{"formula": "I6LaRbTl2", "sg": "R3", "xc": "DFT-HSE06", "calculated bandgap energy [eV]": 3.95}